Relaxed structures from a DFT study of Mn substituting for Al at the coincidence interface of Al-terminated θ-CuAl2(001) with Ta-terminated WC-type TaN(0001)

They can include metastable forms and reference structures, such as a clean host or a free molecule. Learned potentials proposed many of the starting structures, and made any amorphous part.

A slab (Al61Cu31MnN45Ta60, net moment 2.6 μB), relaxed in r2SCAN with the first 48 atoms held:
198
Lattice="6.0007 6.0007 0 -12.0015 6.0007 0 0 0 35.52" pbc="T T F"
N 1.68 2.054 13.746
N -9.531 5.256 13.701
N -1.928 5.659 13.749
N 5.671 6.046 13.747
N -4.745 6.469 13.737
N -7.523 7.259 13.728
N -5.535 9.249 13.729
N -1.137 2.862 13.8
N -3.934 3.651 13.75
N 3.668 4.057 13.757
N -6.737 4.447 13.77
N 0.883 4.844 13.791
N 2.879 6.842 13.792
N 0.071 7.654 13.776
N -2.721 8.462 13.771
Ta -2.366 4.076 15.233
Ta -5.137 4.861 15.187
Ta -7.973 5.676 15.172
Ta -0.339 6.023 15.22
Ta -10.721 6.429 15.155
Ta -3.154 6.846 15.186
Ta 1.687 8.048 15.224
Ta -8.712 8.436 15.191
Ta -3.969 9.682 15.174
Ta -6.727 10.421 15.196
Ta -1.525 1.22 15.271
Ta 0.488 3.234 15.269
Ta 2.478 5.23 15.32
Ta -5.948 7.657 15.251
Ta -1.124 8.832 15.311
Cu -6.841 4.748 17.242
Cu -3.059 8.53 17.239
Cu -9.945 7.494 17.337
Cu -5.804 11.642 17.342
Cu -2.603 2.602 17.419
Cu -0.912 4.29 17.423
Al -4.739 3.614 17.632
Al -9.335 5.018 17.601
Al -1.927 6.425 17.613
Al -4.758 6.456 17.589
Al 0.818 6.852 17.598
Al -8.035 9.699 17.561
Al -7.471 7.071 17.698
Al -5.394 9.16 17.7
Al -0.283 1.967 17.804
Al 1.44 4.119 17.8
Al 3.557 6.237 17.795
Al -1.16 8.836 18.72
Ta -1.534 1.257 6.513
Ta 0.467 3.257 6.513
Ta -2.331 4.054 6.514
Ta -5.13 4.853 6.507
Ta 2.467 5.257 6.514
Ta -7.932 5.655 6.5
Ta -0.331 6.055 6.515
Ta -10.735 6.458 6.503
Ta -3.13 6.854 6.507
Ta -5.932 7.655 6.5
Ta 1.669 8.055 6.515
Ta -8.734 8.458 6.504
Ta -1.129 8.854 6.508
Ta -3.931 9.655 6.5
Ta -6.734 10.458 6.504
N 1.665 2.059 7.98
N -1.133 2.856 7.989
N -3.932 3.654 7.987
N 3.665 4.059 7.981
N -6.732 4.454 7.979
N 0.868 4.856 7.99
N -9.534 5.257 7.973
N -1.931 5.655 7.987
N 5.665 6.059 7.98
N -4.732 6.455 7.978
N 2.868 6.856 7.99
N -7.534 7.258 7.973
N 0.069 7.655 7.988
N -2.731 8.455 7.979
N -5.534 9.258 7.973
Ta -1.528 1.251 9.416
Ta 0.472 3.252 9.415
Ta -2.326 4.05 9.414
Ta -5.126 4.849 9.405
Ta 2.473 5.251 9.417
Ta -7.927 5.65 9.396
Ta -0.326 6.05 9.416
Ta -10.729 6.452 9.399
Ta -3.126 6.85 9.405
Ta -5.927 7.65 9.397
Ta 1.674 8.05 9.416
Ta -8.729 8.452 9.401
Ta -1.125 8.849 9.409
Ta -3.927 9.65 9.396
Ta -6.729 10.452 9.401
N -9.531 5.253 10.846
N 1.668 2.058 10.859
N -1.13 2.853 10.879
N -3.93 3.651 10.87
N 3.667 4.057 10.863
N -6.73 4.449 10.861
N 0.871 4.853 10.88
N -1.928 5.653 10.87
N 5.666 6.056 10.86
N -4.731 6.454 10.858
N 2.871 6.853 10.88
N -7.53 7.255 10.851
N 0.07 7.653 10.875
N -2.726 8.454 10.861
N -5.532 9.254 10.851
Ta -1.529 1.252 12.337
Ta 0.471 3.251 12.337
Ta -2.327 4.05 12.325
Ta -5.129 4.849 12.311
Ta 2.473 5.251 12.34
Ta -7.926 5.649 12.295
Ta -0.324 6.051 12.329
Ta -10.731 6.453 12.293
Ta -3.126 6.852 12.31
Ta -5.928 7.652 12.303
Ta 1.673 8.048 12.329
Ta -8.728 8.453 12.305
Ta -1.126 8.85 12.333
Ta -3.925 9.65 12.295
Ta -6.73 10.452 12.306
Cu -3.773 1.982 19.343
Cu -9.162 8.394 19.321
Cu -6.732 10.85 19.306
Cu -0.329 5.442 19.374
Cu -3.557 7.972 19.443
Cu -6.32 5.257 19.454
Al -2.293 3.957 19.854
Al -10.613 6.286 19.888
Al -1.496 1.165 20.371
Al 0.524 3.185 20.401
Al -5.469 9.147 20.625
Al -2.67 10.315 20.616
Al -5.517 3.141 20.725
Al 3.386 4.287 20.685
Al -4.226 5.917 20.678
Al 1.555 6.12 20.708
Al -7.418 7.191 20.664
Al -1.465 7.203 20.76
Cu -9.535 8.089 21.649
Cu -6.425 11.23 21.631
Cu -3.442 2.208 21.722
Cu -6.508 5.164 21.827
Cu -0.514 5.155 21.772
Cu -3.504 8.152 21.822
Al 0.406 1.277 22.796
Al -7.481 9.162 22.841
Al -4.396 4.234 22.895
Al 1.533 4.168 22.914
Al -8.595 6.067 22.937
Al 3.483 6.171 22.869
Al -5.576 7.241 22.939
Al 0.482 7.223 22.92
Al -1.474 3.197 22.962
Al -2.526 6.123 23.02
Al -1.496 9.104 22.997
Al -4.511 10.139 23.038
Cu -9.492 8.171 24.079
Cu -6.548 11.235 24.05
Cu -3.556 2.211 24.165
Cu -6.423 5.145 24.219
Cu -0.414 5.255 24.253
Cu -3.585 8.101 24.295
Cu -6.006 8.918 24.866
Al -10.509 6.189 25.084
Al -1.411 1.258 25.213
Al -2.579 10.19 25.227
Al 0.574 3.058 25.333
Al 1.887 5.911 25.27
Al 3.708 3.951 25.448
Al -7.748 6.929 25.403
Cu -2.061 3.836 25.464
Al -0.046 7.843 25.515
Al -4.521 4.214 25.571
Al -2.465 6.474 25.743
Al -5.135 6.849 25.989
Cu -6.144 10.964 26.531
Cu -3.509 2.09 26.637
Cu -6.654 5.017 26.656
Cu -4.268 9.061 26.692
Al -0.366 5.13 26.762
Cu -9.326 7.99 26.843
Mn -9.596 5.399 27.249
Al -6.682 8.77 27.429
Al 3.872 6.006 27.515
Al 0.544 1.091 27.616
Al 1.904 4.072 27.594
Al -1.336 2.758 27.744
Al -3 4.788 27.868
Al -5.405 3.163 27.995
Al 1.335 6.585 28.16
Al -1.221 7.126 28.244
Al -2.115 9.663 28.172
Al -7.796 6.627 28.392
Al -3.779 7.44 28.418
Al -5.474 5.574 28.931

A slab (Al61Cu31MnN45Ta60, net moment 3.5 μB), relaxed in r2SCAN with the first 48 atoms held:
198
Lattice="6.0007 6.0007 0 -12.0015 6.0007 0 0 0 35.52" pbc="T T F"
N 1.68 2.054 13.746
N -9.531 5.256 13.701
N -1.928 5.659 13.749
N 5.671 6.046 13.747
N -4.745 6.469 13.737
N -7.523 7.259 13.728
N -5.535 9.249 13.729
N -1.137 2.862 13.8
N -3.934 3.651 13.75
N 3.668 4.057 13.757
N -6.737 4.447 13.77
N 0.883 4.844 13.791
N 2.879 6.842 13.792
N 0.071 7.654 13.776
N -2.721 8.462 13.771
Ta -2.366 4.076 15.233
Ta -5.137 4.861 15.187
Ta -7.973 5.676 15.172
Ta -0.339 6.023 15.22
Ta -10.721 6.429 15.155
Ta -3.154 6.846 15.186
Ta 1.687 8.048 15.224
Ta -8.712 8.436 15.191
Ta -3.969 9.682 15.174
Ta -6.727 10.421 15.196
Ta -1.525 1.22 15.271
Ta 0.488 3.234 15.269
Ta 2.478 5.23 15.32
Ta -5.948 7.657 15.251
Ta -1.124 8.832 15.311
Cu -6.841 4.748 17.242
Cu -3.059 8.53 17.239
Cu -9.945 7.494 17.337
Cu -5.804 11.642 17.342
Cu -2.603 2.602 17.419
Cu -0.912 4.29 17.423
Al -4.739 3.614 17.632
Al -9.335 5.018 17.601
Al -1.927 6.425 17.613
Al -4.758 6.456 17.589
Al 0.818 6.852 17.598
Al -8.035 9.699 17.561
Al -7.471 7.071 17.698
Al -5.394 9.16 17.7
Al -0.283 1.967 17.804
Al 1.44 4.119 17.8
Al 3.557 6.237 17.795
Al -1.16 8.836 18.72
Ta -1.534 1.257 6.513
Ta 0.467 3.257 6.513
Ta -2.331 4.054 6.514
Ta -5.13 4.853 6.507
Ta 2.467 5.257 6.514
Ta -7.932 5.655 6.5
Ta -0.331 6.055 6.515
Ta -10.735 6.458 6.503
Ta -3.13 6.854 6.507
Ta -5.932 7.655 6.5
Ta 1.67 8.055 6.515
Ta -8.734 8.458 6.504
Ta -1.129 8.854 6.508
Ta -3.931 9.655 6.5
Ta -6.734 10.458 6.504
N 1.665 2.059 7.98
N -1.133 2.856 7.989
N -3.932 3.654 7.987
N 3.666 4.059 7.981
N -6.732 4.454 7.979
N 0.868 4.857 7.99
N -9.534 5.257 7.973
N -1.931 5.655 7.987
N 5.665 6.059 7.98
N -4.732 6.455 7.978
N 2.868 6.856 7.99
N -7.534 7.258 7.973
N 0.069 7.655 7.988
N -2.731 8.455 7.979
N -5.534 9.258 7.973
Ta -1.528 1.251 9.416
Ta 0.472 3.252 9.415
Ta -2.326 4.05 9.414
Ta -5.126 4.849 9.405
Ta 2.473 5.251 9.417
Ta -7.927 5.65 9.396
Ta -0.326 6.05 9.416
Ta -10.729 6.452 9.399
Ta -3.125 6.85 9.405
Ta -5.927 7.651 9.397
Ta 1.674 8.05 9.416
Ta -8.729 8.452 9.401
Ta -1.125 8.849 9.409
Ta -3.926 9.65 9.396
Ta -6.729 10.452 9.401
N -9.531 5.253 10.846
N 1.668 2.058 10.859
N -1.13 2.853 10.879
N -3.93 3.651 10.87
N 3.667 4.057 10.863
N -6.73 4.449 10.861
N 0.871 4.853 10.88
N -1.928 5.653 10.87
N 5.666 6.056 10.86
N -4.731 6.454 10.858
N 2.871 6.853 10.88
N -7.53 7.255 10.851
N 0.07 7.653 10.875
N -2.726 8.454 10.861
N -5.531 9.254 10.851
Ta -1.529 1.252 12.337
Ta 0.471 3.251 12.336
Ta -2.327 4.05 12.325
Ta -5.129 4.849 12.311
Ta 2.473 5.251 12.34
Ta -7.926 5.649 12.295
Ta -0.324 6.051 12.329
Ta -10.731 6.453 12.293
Ta -3.126 6.852 12.311
Ta -5.928 7.652 12.303
Ta 1.673 8.048 12.33
Ta -8.728 8.454 12.305
Ta -1.126 8.85 12.333
Ta -3.925 9.65 12.295
Ta -6.73 10.452 12.305
Cu -9.156 8.385 19.317
Cu -6.732 10.844 19.285
Cu -3.777 1.964 19.351
Cu -0.323 5.444 19.386
Cu -3.538 7.985 19.448
Cu -6.319 5.247 19.461
Al -2.292 3.948 19.838
Al -10.609 6.288 19.912
Al -1.489 1.167 20.367
Al 0.53 3.177 20.409
Al -8.64 4.345 20.618
Al 3.364 4.311 20.642
Al -5.479 9.13 20.592
Al -5.52 3.144 20.736
Al -4.234 5.944 20.681
Al -7.393 7.189 20.652
Al 1.517 6.145 20.772
Al -1.457 7.215 20.79
Cu -9.495 8.093 21.647
Cu -6.431 11.223 21.592
Cu -3.439 2.224 21.719
Cu -0.552 5.133 21.784
Cu -3.495 8.184 21.823
Cu -6.471 5.181 21.862
Al 0.473 1.221 22.756
Al 3.48 6.139 22.849
Al -7.481 9.161 22.767
Al -4.408 4.214 22.918
Al 1.547 4.171 22.896
Al -4.486 10.227 22.933
Al -1.412 3.123 22.95
Al -8.522 6.077 22.97
Al -5.54 7.24 22.966
Al 0.431 7.201 23.047
Al -1.477 9.15 23.034
Al -2.583 6.135 23.06
Cu -6.496 11.216 24.015
Cu -3.485 2.219 24.122
Cu -9.457 8.128 24.087
Cu -3.549 8.313 24.244
Cu -6.358 5.118 24.284
Cu -0.486 5.189 24.279
Cu -6.134 8.903 24.768
Al -10.375 6.046 25.061
Al -1.427 1.106 25.153
Al 0.638 3.089 25.201
Al 3.617 4.094 25.345
Al 1.685 6.039 25.313
Al 0.28 8.773 25.387
Al -3.814 4.664 25.506
Al -7.625 6.991 25.493
Al -1.882 7.02 25.479
Cu -1.713 3.438 25.576
Al -2.142 10.026 25.709
Al -4.82 7.161 25.99
Cu -4.431 9.695 26.222
Cu -3.55 2.108 26.531
Cu -6.277 11.293 26.572
Cu -6.135 5.185 26.664
Cu -9.6 7.944 26.692
Al -0.52 5.155 26.891
Al -6.594 8.955 27.381
Al 0.018 1.72 27.505
Al 1.899 4.124 27.56
Al 3.722 6.101 27.565
Al -9.9 5.531 27.687
Al -2.943 5.907 27.902
Al -0.986 7.933 27.851
Al -2.072 3.296 28.135
Al 1.264 6.698 28.131
Al -4.765 3.674 28.177
Al -3.539 8.562 28.227
Mn -7.847 6.925 28.259
Al -7.41 4.439 28.715
Al -5.403 6.564 28.725

A slab (Al61Cu31MnN45Ta60, net moment 3.2 μB), relaxed in r2SCAN with the first 48 atoms held:
198
Lattice="6.0007 6.0007 0 -12.0015 6.0007 0 0 0 35.52" pbc="T T F"
N 1.68 2.054 13.746
N -9.531 5.256 13.701
N -1.928 5.659 13.749
N 5.671 6.046 13.747
N -4.745 6.469 13.737
N -7.523 7.259 13.728
N -5.535 9.249 13.729
N -1.137 2.862 13.8
N -3.934 3.651 13.75
N 3.668 4.057 13.757
N -6.737 4.447 13.77
N 0.883 4.844 13.791
N 2.879 6.842 13.792
N 0.071 7.654 13.776
N -2.721 8.462 13.771
Ta -2.366 4.076 15.233
Ta -5.137 4.861 15.187
Ta -7.973 5.676 15.172
Ta -0.339 6.023 15.22
Ta -10.721 6.429 15.155
Ta -3.154 6.846 15.186
Ta 1.687 8.048 15.224
Ta -8.712 8.436 15.191
Ta -3.969 9.682 15.174
Ta -6.727 10.421 15.196
Ta -1.525 1.22 15.271
Ta 0.488 3.234 15.269
Ta 2.478 5.23 15.32
Ta -5.948 7.657 15.251
Ta -1.124 8.832 15.311
Cu -6.841 4.748 17.242
Cu -3.059 8.53 17.239
Cu -9.945 7.494 17.337
Cu -5.804 11.642 17.342
Cu -2.603 2.602 17.419
Cu -0.912 4.29 17.423
Al -4.739 3.614 17.632
Al -9.335 5.018 17.601
Al -1.927 6.425 17.613
Al -4.758 6.456 17.589
Al 0.818 6.852 17.598
Al -8.035 9.699 17.561
Al -7.471 7.071 17.698
Al -5.394 9.16 17.7
Al -0.283 1.967 17.804
Al 1.44 4.119 17.8
Al 3.557 6.237 17.795
Al -1.16 8.836 18.72
Ta -1.534 1.257 6.513
Ta 0.467 3.257 6.513
Ta -2.331 4.054 6.514
Ta -5.13 4.853 6.507
Ta 2.467 5.257 6.514
Ta -7.932 5.655 6.5
Ta -0.331 6.055 6.515
Ta -10.735 6.457 6.503
Ta -3.13 6.854 6.507
Ta -5.932 7.655 6.5
Ta 1.67 8.055 6.515
Ta -8.734 8.458 6.504
Ta -1.129 8.854 6.508
Ta -3.931 9.655 6.5
Ta -6.734 10.458 6.504
N 1.665 2.059 7.98
N -1.133 2.856 7.989
N -3.932 3.654 7.987
N 3.666 4.059 7.981
N -6.732 4.454 7.979
N 0.868 4.856 7.99
N -9.534 5.257 7.973
N -1.931 5.655 7.987
N 5.665 6.059 7.98
N -4.732 6.455 7.978
N 2.868 6.856 7.99
N -7.534 7.257 7.973
N 0.069 7.655 7.988
N -2.731 8.455 7.979
N -5.534 9.258 7.973
Ta -1.528 1.251 9.416
Ta 0.472 3.252 9.415
Ta -2.326 4.05 9.414
Ta -5.126 4.849 9.405
Ta 2.473 5.251 9.417
Ta -7.927 5.65 9.396
Ta -0.326 6.05 9.416
Ta -10.729 6.452 9.399
Ta -3.125 6.85 9.405
Ta -5.927 7.651 9.397
Ta 1.674 8.05 9.416
Ta -8.729 8.452 9.401
Ta -1.125 8.849 9.409
Ta -3.926 9.65 9.396
Ta -6.729 10.452 9.401
N -9.531 5.253 10.846
N 1.668 2.058 10.859
N -1.13 2.853 10.879
N -3.93 3.651 10.87
N 3.667 4.057 10.863
N -6.73 4.449 10.861
N 0.871 4.853 10.88
N -1.928 5.653 10.87
N 5.666 6.056 10.86
N -4.731 6.454 10.858
N 2.871 6.853 10.88
N -7.53 7.255 10.851
N 0.07 7.653 10.875
N -2.726 8.454 10.861
N -5.531 9.254 10.851
Ta -1.528 1.252 12.337
Ta 0.471 3.251 12.336
Ta -2.327 4.05 12.325
Ta -5.129 4.849 12.31
Ta 2.473 5.251 12.34
Ta -7.926 5.649 12.295
Ta -0.324 6.051 12.329
Ta -10.73 6.453 12.293
Ta -3.126 6.852 12.31
Ta -5.928 7.652 12.303
Ta 1.673 8.048 12.329
Ta -8.728 8.453 12.305
Ta -1.126 8.85 12.333
Ta -3.925 9.65 12.295
Ta -6.73 10.452 12.306
Cu -9.13 8.392 19.315
Cu -6.734 10.839 19.303
Cu -3.779 1.979 19.352
Cu -0.318 5.46 19.36
Cu -6.338 5.246 19.459
Cu -3.559 8 19.461
Al -2.284 3.952 19.852
Al -10.627 6.292 19.89
Al -1.516 1.145 20.375
Al 0.527 3.174 20.383
Al -5.47 9.15 20.642
Al -2.683 10.313 20.638
Al -5.54 3.121 20.737
Al 3.387 4.294 20.691
Al -4.269 5.96 20.687
Al -7.385 7.192 20.675
Al 1.531 6.131 20.75
Al -1.483 7.207 20.769
Cu -9.522 8.07 21.621
Cu -6.427 11.228 21.634
Cu -3.462 2.2 21.733
Cu -0.563 5.12 21.721
Cu -6.52 5.154 21.844
Cu -3.52 8.155 21.863
Al 0.428 1.269 22.768
Al -7.438 9.155 22.835
Al -4.413 4.231 22.866
Al 1.521 4.175 22.865
Al 3.465 6.161 22.905
Al -1.453 3.163 22.956
Al -8.586 6.049 22.971
Al -2.556 6.109 23.017
Al -5.565 7.212 23.024
Al 0.445 7.188 23.028
Al -1.514 9.082 23.015
Al -4.514 10.144 23.087
Cu -9.477 8.168 24.024
Cu -3.497 2.261 24.13
Cu -6.526 11.278 24.052
Cu -6.41 5.046 24.241
Cu -0.464 5.17 24.191
Cu -3.582 8.137 24.366
Cu -6.001 8.977 24.926
Al -10.504 6.239 25.095
Al 3.562 4.148 25.202
Al -1.388 1.286 25.255
Al 0.711 3.251 25.284
Al 1.623 6.041 25.341
Al -7.582 7.038 25.308
Al -2.575 10.245 25.314
Al -4.185 4.507 25.509
Al -0.075 8.56 25.457
Al -2.058 6.534 25.588
Cu -1.841 3.736 25.67
Al -4.941 7.06 26.239
Cu -3.631 2.147 26.467
Cu -6.334 11.264 26.543
Cu -6.42 5.027 26.641
Cu -9.417 7.973 26.689
Cu -4.487 9.459 26.872
Al -0.328 4.83 27.34
Al -7.083 9.076 27.343
Mn 2.226 4.379 27.429
Al 0.217 1.964 27.562
Al -10.199 5.757 27.728
Al 3.926 6.339 27.814
Al -2.946 5.382 27.886
Al -1.148 7.443 27.958
Al -2.205 9.946 28
Al -5.08 3.378 28.112
Al -7.755 6.665 28.121
Al 1.368 6.703 28.209
Al -2.169 2.954 28.305
Al -3.751 7.837 28.608
Al -5.455 5.841 28.974

A slab (Al61Cu31MnN45Ta60, net moment 3.4 μB), relaxed in r2SCAN with the first 48 atoms held:
198
Lattice="6.0007 6.0007 0 -12.0015 6.0007 0 0 0 35.52" pbc="T T F"
N 1.68 2.054 13.746
N -9.531 5.256 13.701
N -1.928 5.659 13.749
N 5.671 6.046 13.747
N -4.745 6.469 13.737
N -7.523 7.259 13.728
N -5.535 9.249 13.729
N -1.137 2.862 13.8
N -3.934 3.651 13.75
N 3.668 4.057 13.757
N -6.737 4.447 13.77
N 0.883 4.844 13.791
N 2.879 6.842 13.792
N 0.071 7.654 13.776
N -2.721 8.462 13.771
Ta -2.366 4.076 15.233
Ta -5.137 4.861 15.187
Ta -7.973 5.676 15.172
Ta -0.339 6.023 15.22
Ta -10.721 6.429 15.155
Ta -3.154 6.846 15.186
Ta 1.687 8.048 15.224
Ta -8.712 8.436 15.191
Ta -3.969 9.682 15.174
Ta -6.727 10.421 15.196
Ta -1.525 1.22 15.271
Ta 0.488 3.234 15.269
Ta 2.478 5.23 15.32
Ta -5.948 7.657 15.251
Ta -1.124 8.832 15.311
Cu -6.841 4.748 17.242
Cu -3.059 8.53 17.239
Cu -9.945 7.494 17.337
Cu -5.804 11.642 17.342
Cu -2.603 2.602 17.419
Cu -0.912 4.29 17.423
Al -4.739 3.614 17.632
Al -9.335 5.018 17.601
Al -1.927 6.425 17.613
Al -4.758 6.456 17.589
Al 0.818 6.852 17.598
Al -8.035 9.699 17.561
Al -7.471 7.071 17.698
Al -5.394 9.16 17.7
Al -0.283 1.967 17.804
Al 1.44 4.119 17.8
Al 3.557 6.237 17.795
Al -1.16 8.836 18.72
Ta -1.534 1.257 6.513
Ta 0.467 3.257 6.513
Ta -2.331 4.054 6.514
Ta -5.13 4.853 6.507
Ta 2.467 5.257 6.514
Ta -7.932 5.655 6.5
Ta -0.331 6.055 6.515
Ta -10.735 6.458 6.503
Ta -3.13 6.854 6.507
Ta -5.932 7.655 6.5
Ta 1.67 8.055 6.515
Ta -8.734 8.458 6.504
Ta -1.129 8.854 6.508
Ta -3.931 9.655 6.5
Ta -6.734 10.458 6.504
N 1.665 2.059 7.98
N -1.133 2.856 7.989
N -3.932 3.654 7.987
N 3.666 4.059 7.981
N -6.732 4.454 7.979
N 0.868 4.857 7.99
N -9.534 5.257 7.973
N -1.931 5.655 7.987
N 5.665 6.059 7.98
N -4.732 6.455 7.978
N 2.868 6.856 7.99
N -7.534 7.257 7.973
N 0.069 7.655 7.988
N -2.731 8.455 7.979
N -5.534 9.258 7.973
Ta -1.528 1.251 9.416
Ta 0.472 3.252 9.415
Ta -2.326 4.05 9.414
Ta -5.126 4.849 9.405
Ta 2.473 5.251 9.417
Ta -7.927 5.65 9.396
Ta -0.326 6.05 9.416
Ta -10.729 6.452 9.399
Ta -3.125 6.85 9.405
Ta -5.927 7.651 9.397
Ta 1.674 8.05 9.416
Ta -8.729 8.452 9.401
Ta -1.125 8.849 9.409
Ta -3.926 9.65 9.396
Ta -6.729 10.452 9.401
N -9.531 5.253 10.846
N 1.668 2.058 10.859
N -1.13 2.853 10.879
N -3.93 3.651 10.87
N 3.667 4.057 10.863
N -6.73 4.449 10.861
N 0.871 4.853 10.88
N -1.928 5.653 10.87
N 5.666 6.056 10.86
N -4.731 6.454 10.858
N 2.871 6.853 10.88
N -7.53 7.255 10.851
N 0.071 7.653 10.875
N -2.726 8.454 10.862
N -5.531 9.254 10.851
Ta -1.529 1.252 12.337
Ta 0.471 3.251 12.337
Ta -2.327 4.05 12.325
Ta -5.129 4.849 12.31
Ta 2.473 5.251 12.34
Ta -7.926 5.649 12.295
Ta -0.324 6.051 12.329
Ta -10.73 6.453 12.293
Ta -3.126 6.852 12.31
Ta -5.928 7.652 12.303
Ta 1.673 8.048 12.329
Ta -8.728 8.454 12.305
Ta -1.126 8.85 12.333
Ta -3.925 9.65 12.295
Ta -6.73 10.452 12.305
Cu -3.783 1.999 19.333
Cu -9.164 8.381 19.32
Cu -6.714 10.851 19.309
Cu -0.34 5.446 19.358
Cu -3.557 7.995 19.449
Cu -6.356 5.242 19.48
Al -2.277 3.943 19.858
Al -10.606 6.282 19.905
Al -1.484 1.147 20.36
Al 0.534 3.173 20.385
Al 1.568 6.099 20.648
Al -5.481 9.136 20.632
Al -5.53 3.148 20.735
Al 3.389 4.288 20.653
Al -4.258 5.94 20.681
Al -7.43 7.179 20.671
Al -2.676 10.338 20.657
Al -1.461 7.208 20.751
Cu -3.434 2.209 21.683
Cu -0.523 5.126 21.744
Cu -9.533 8.092 21.658
Cu -6.427 11.216 21.656
Cu -3.49 8.184 21.826
Cu -6.523 5.16 21.885
Al 0.41 1.256 22.785
Al 3.483 6.138 22.842
Al 0.506 7.16 22.849
Al -7.523 9.164 22.792
Al -4.42 4.237 22.914
Al 1.524 4.168 22.88
Al -2.543 6.115 22.947
Al -5.571 7.228 22.896
Al -1.463 3.179 22.952
Al -8.587 6.079 22.999
Al -1.453 9.102 23.044
Al -4.5 10.179 23.05
Cu -3.538 2.205 24.074
Cu -9.485 8.178 24.119
Cu -6.546 11.176 24.116
Cu -6.42 5.118 24.327
Cu -0.473 5.272 24.289
Cu -3.535 8.133 24.269
Cu -6.184 8.777 24.741
Al -10.568 6.296 25.126
Al -1.474 1.184 25.199
Al 0.523 3.098 25.22
Al 1.882 5.774 25.221
Al 0.079 7.722 25.41
Cu -1.963 3.646 25.524
Al -7.734 6.932 25.494
Al 3.733 3.863 25.617
Al -4.383 4.211 25.628
Al -2.39 6.388 25.587
Cu -4.366 9.97 25.665
Al -5.031 6.911 25.833
Al -1.932 9.555 25.758
Cu -3.642 1.941 26.434
Cu -6.337 11.279 26.645
Cu -6.38 5.172 26.832
Cu -9.621 7.877 26.839
Al -0.557 4.996 27.009
Al -6.205 8.936 27.329
Mn -3.589 8.322 27.519
Al 0.019 1.67 27.583
Al 1.856 4.087 27.615
Al 3.676 6.123 27.613
Al -10.064 5.308 27.677
Al -1.239 7.523 27.892
Al -3.219 5.589 28.023
Al -2.248 3.065 28.093
Al -5.077 3.42 28.146
Al 1.185 6.664 28.125
Al -7.918 6.789 28.223
Al -7.792 4.037 28.504
Al -5.427 6.8 28.684
